## rhombohedral ThCdNAs (R-3m, rhombohedral)
GGA-PBEsol results
calculated widest DOS gap near the Fermi level E_F: 0.408 eV
calculated E_LUMO − E_HOMO: 0.408 eV